First-principles data

SrCa3Pt in C2; DFT-r2SCAN; unscreened plasma frequency 2.34 eV; √⟨v_F²⟩ 3.86 ×10⁵ m/s; interconnect figure of merit ρλ 36.1 ×10⁻¹⁶ Ω m²; lowest Drude plasma frequency 2.29 eV; ω_p,max 2.44 eV; ρ_0λ along the best axis 33.5 ×10⁻¹⁶ Ω m²
La5PdSe4 in I4/mmm; r2SCAN+rVV10; unscreened plasma frequency 3.11 eV; √⟨v_F²⟩ 4.09 ×10⁵ m/s; interconnect figure of merit ρλ 23.5 ×10⁻¹⁶ Ω m²; lowest Drude plasma frequency 1.65 eV; ω_p,max 3.63 eV; ρ_0λ along the best axis 18.2 ×10⁻¹⁶ Ω m²
Ni12PtGa3 in P4/mmm; DFT-r2SCAN; unscreened plasma frequency 3.65 eV; √⟨v_F²⟩ 2.65 ×10⁵ m/s; interconnect figure of merit ρλ 13.3 ×10⁻¹⁶ Ω m²; lowest Drude plasma frequency 3.06 eV; ω_p,max 3.92 eV; ρ_0λ along the best axis 11.3 ×10⁻¹⁶ Ω m²
Pt₃RhGe₂ in Pmc2₁, No. 26; DFT-r2SCAN; unscreened plasma frequency 3.15 eV; √⟨v_F²⟩ 4.81 ×10⁵ m/s; interconnect figure of merit ρλ 25.6 ×10⁻¹⁶ Ω m²; lowest Drude plasma frequency 2.45 eV; ω_p,max 3.79 eV; ρ_0λ along the best axis 18.7 ×10⁻¹⁶ Ω m²
Al₆Ga₂Rh in P-62m, No. 189; DFT-r2SCAN; unscreened plasma frequency 6.76 eV; √⟨v_F²⟩ 11.3 ×10⁵ m/s; interconnect figure of merit ρλ 12.6 ×10⁻¹⁶ Ω m²; lowest Drude plasma frequency 5.07 eV; ω_p,max 9.26 eV; ρ_0λ along the best axis 7.01 ×10⁻¹⁶ Ω m²
Ga₃Au₃Sr in Pmmn, No. 59; DFT-r2SCAN; unscreened plasma frequency 4.77 eV; √⟨v_F²⟩ 7.21 ×10⁵ m/s; interconnect figure of merit ρλ 16.6 ×10⁻¹⁶ Ω m²; lowest Drude plasma frequency 4.29 eV; ω_p,max 5.44 eV; ρ_0λ along the best axis 12.7 ×10⁻¹⁶ Ω m²
Sr2Rh3Sb in P63/mmc; DFT-r2SCAN; unscreened plasma frequency 2.79 eV; √⟨v_F²⟩ 3.14 ×10⁵ m/s; interconnect figure of merit ρλ 21.9 ×10⁻¹⁶ Ω m²; lowest Drude plasma frequency 2.49 eV; ω_p,max 3.32 eV; ρ_0λ along the best axis 15.7 ×10⁻¹⁶ Ω m²
Pt₆SrNaB₂ in P6/mmm, No. 191; DFT-r2SCAN; unscreened plasma frequency 5.33 eV; √⟨v_F²⟩ 7.99 ×10⁵ m/s; interconnect figure of merit ρλ 14.8 ×10⁻¹⁶ Ω m²; lowest Drude plasma frequency 4.37 eV; ω_p,max 6.86 eV; ρ_0λ along the best axis 9.40 ×10⁻¹⁶ Ω m²
Ce₂C₂Cl in C2/c, No. 15; DFT-r2SCAN; unscreened plasma frequency 0.77 eV; √⟨v_F²⟩ 0.98 ×10⁵ m/s; interconnect figure of merit ρλ 99.9 ×10⁻¹⁶ Ω m²; lowest Drude plasma frequency 0.22 eV; ω_p,max 1.06 eV; ρ_0λ along the best axis 60.5 ×10⁻¹⁶ Ω m²
Pd4AuTe in Cmmm; DFT-r2SCAN; unscreened plasma frequency 4.84 eV; √⟨v_F²⟩ 5.82 ×10⁵ m/s; interconnect figure of merit ρλ 12.8 ×10⁻¹⁶ Ω m²; lowest Drude plasma frequency 4.54 eV; ω_p,max 5.37 eV; ρ_0λ along the best axis 10.5 ×10⁻¹⁶ Ω m²
LaPd4CuSn2 in R-3m; DFT-r2SCAN; unscreened plasma frequency 5.18 eV; √⟨v_F²⟩ 6.08 ×10⁵ m/s; interconnect figure of merit ρλ 11.9 ×10⁻¹⁶ Ω m²; lowest Drude plasma frequency 3.20 eV; ω_p,max 5.93 eV; ρ_0λ along the best axis 9.17 ×10⁻¹⁶ Ω m²
InZn₄Mg in F-43m, No. 216; DFT-r2SCAN; unscreened plasma frequency 8.41 eV; √⟨v_F²⟩ 11.8 ×10⁵ m/s; interconnect figure of merit ρλ 8.66 ×10⁻¹⁶ Ω m²
half-Heusler BiAuCa; r2SCAN+rVV10; unscreened plasma frequency 1.74 eV; √⟨v_F²⟩ 5.76 ×10⁵ m/s; interconnect figure of merit ρλ 95.9 ×10⁻¹⁶ Ω m²
Au₃Mg in I4/mmm, No. 139; DFT-r2SCAN; unscreened plasma frequency 6.64 eV; √⟨v_F²⟩ 11.4 ×10⁵ m/s; interconnect figure of merit ρλ 13.2 ×10⁻¹⁶ Ω m²; lowest Drude plasma frequency 5.58 eV; ω_p,max 7.12 eV; ρ_0λ along the best axis 11.7 ×10⁻¹⁶ Ω m²
Cu₂Mg₅Sr in Immm, No. 71; DFT-r2SCAN; unscreened plasma frequency 5.83 eV; √⟨v_F²⟩ 7.69 ×10⁵ m/s; interconnect figure of merit ρλ 11.9 ×10⁻¹⁶ Ω m²; lowest Drude plasma frequency 5.47 eV; ω_p,max 6.45 eV; ρ_0λ along the best axis 9.98 ×10⁻¹⁶ Ω m²
Ga₄Au₃RhCa₂ in P-4m2, No. 115; DFT-r2SCAN; unscreened plasma frequency 4.57 eV; √⟨v_F²⟩ 6.73 ×10⁵ m/s; interconnect figure of merit ρλ 16.7 ×10⁻¹⁶ Ω m²; lowest Drude plasma frequency 2.96 eV; ω_p,max 5.19 eV; ρ_0λ along the best axis 13.0 ×10⁻¹⁶ Ω m²
CoRhIr2 in I4/mmm; DFT-r2SCAN; unscreened plasma frequency 6.37 eV; √⟨v_F²⟩ 5.52 ×10⁵ m/s; interconnect figure of merit ρλ 7.24 ×10⁻¹⁶ Ω m²; lowest Drude plasma frequency 5.85 eV; ω_p,max 6.61 eV; ρ_0λ along the best axis 6.95 ×10⁻¹⁶ Ω m²
Rh₃Te₄ in C2/m, No. 12; DFT-r2SCAN; unscreened plasma frequency 3.53 eV; √⟨v_F²⟩ 5.08 ×10⁵ m/s; interconnect figure of merit ρλ 21.6 ×10⁻¹⁶ Ω m²; lowest Drude plasma frequency 3.02 eV; ω_p,max 3.87 eV; ρ_0λ along the best axis 18.1 ×10⁻¹⁶ Ω m²
Hg₄CaF₁₂ in I4/mmm, No. 139; DFT-r2SCAN; unscreened plasma frequency 2.33 eV; √⟨v_F²⟩ 3.38 ×10⁵ m/s; interconnect figure of merit ρλ 32.3 ×10⁻¹⁶ Ω m²; lowest Drude plasma frequency 1.80 eV; ω_p,max 3.14 eV; ρ_0λ along the best axis 20.3 ×10⁻¹⁶ Ω m²
AuLaBaSi₃ in Fmmm, No. 69; DFT-r2SCAN; unscreened plasma frequency 2.47 eV; √⟨v_F²⟩ 3.26 ×10⁵ m/s; interconnect figure of merit ρλ 28.7 ×10⁻¹⁶ Ω m²; lowest Drude plasma frequency 1.91 eV; ω_p,max 2.81 eV; ρ_0λ along the best axis 22.6 ×10⁻¹⁶ Ω m²
InAu₆Ag₅ in Immm, No. 71; DFT-r2SCAN; unscreened plasma frequency 7.86 eV; √⟨v_F²⟩ 12.4 ×10⁵ m/s; interconnect figure of merit ρλ 10.1 ×10⁻¹⁶ Ω m²; lowest Drude plasma frequency 7.62 eV; ω_p,max 8.03 eV; ρ_0λ along the best axis 9.75 ×10⁻¹⁶ Ω m²
LaMg2Cu2 in I4/mmm; DFT-r2SCAN; unscreened plasma frequency 5.31 eV; √⟨v_F²⟩ 5.93 ×10⁵ m/s; interconnect figure of merit ρλ 10.8 ×10⁻¹⁶ Ω m²; lowest Drude plasma frequency 5.26 eV; ω_p,max 5.42 eV; ρ_0λ along the best axis 10.7 ×10⁻¹⁶ Ω m²
MnCr₂Ti in F-43m, No. 216; DFT-r2SCAN; unscreened plasma frequency 4.04 eV; √⟨v_F²⟩ 3.22 ×10⁵ m/s; interconnect figure of merit ρλ 10.9 ×10⁻¹⁶ Ω m²; spin polarization of the current -31 %
Ta₃IrK₂O₁₂ in R-3m, No. 166; DFT-r2SCAN; unscreened plasma frequency 0.83 eV; √⟨v_F²⟩ 1.22 ×10⁵ m/s; interconnect figure of merit ρλ 90.2 ×10⁻¹⁶ Ω m²; lowest Drude plasma frequency 0.64 eV; ω_p,max 1.11 eV; ρ_0λ along the best axis 51.2 ×10⁻¹⁶ Ω m²